DFT results

At the PBEsol+D3(BJ) level, neutral antisite aluminum on the gallium sublattice (site 1 of 2) in ordered Ga0.75Al0.25N (I-42m, #121) (32 atoms per supercell, pure elements as reference) (remark: doubtful: it includes the strain energy of another functional's geometry) shows a defect formation energy of -1.82 eV.

According to PET-OMat-S (machine-learned potential), neutral antisite manganese on the boron sublattice in MnB2 (P6/mmm, #191) (24-atom cell, Mn-rich growth conditions) has a defect formation energy of 2.38 eV.

According to PET-OMat-S (machine-learned potential), a neutral phosphorus vacancy defect (site 3 of 4) in ordered InP0.5As0.5 (P3m1, #156) (48 atoms per supercell, pure elements as reference) has a defect formation energy of 2.15 eV.

According to PET-OMat-S (machine-learned potential), a neutral chromium vacancy defect in V2Cr2GaSe8 (Imm2, #44) (26 atoms per supercell, pure elements as reference) has a defect formation energy of 2.10 eV.

According to MACE-MPA-0 (machine-learned potential), a neutral interstitial nitrogen atom in NiSbAs (Pmn2_1, #31) (24 atoms per supercell, pure elements as reference) has a defect formation energy of 2.05 eV.

According to PBEsol, a neutral interstitial oxygen atom in WCu4 (Pm, #6) (30-atom cell, Cu-rich growth conditions) has a defect formation energy of -2.15 eV.

According to r2SCAN+rVV10, a neutral Li interstitial in AgAlSiTe4 (I-4) (35-atom cell, from the pure elements) (remark: doubtful: it includes the strain energy of another functional's geometry) has a defect formation energy of -0.11 eV.

According to HSE06, a neutral H interstitial in ScZnIn2 (Cmcm) (32-atom cell, from the pure elements) (remark: doubtful: it includes the strain energy of another functional's geometry) has a defect formation energy of 0.50 eV.

According to LDA, a neutral interstitial hydrogen atom in Mg2Ru2P (C2/m, #12) (30 atoms per supercell, pure elements as reference) (remark: doubtful: it includes the strain energy of another functional's geometry) has a defect formation energy of -0.02 eV.

At the SevenNet-0 (machine-learned potential) level, neutral antisite scandium on the indium sublattice (site 1 of 2) in ordered Sc0.25In0.5Al0.25N (P2/m, #10) (32 atoms per supercell, pure elements as reference) shows a defect formation energy of -4.34 eV.

At the HSE06 level, a neutral interstitial fluorine atom in InGa5N5Sb (P3m1, #156) (36 atoms per supercell, pure elements as reference) (remark: doubtful: it includes the strain energy of another functional's geometry) shows a defect formation energy of -3.59 eV.

According to HSE06, a neutral gallium vacancy defect in a sheet of RhGaSe3 (20 atoms per supercell, pure elements as reference) (remark: doubtful: it includes the strain energy of another functional's geometry) has a defect formation energy of 3.74 eV.